DFT results

compound & symmetry & functional & calculated band gap Eg [eV] \\
\hline
LiZrPtIn & F-43m & DD-r²SCANH & 1.48 \\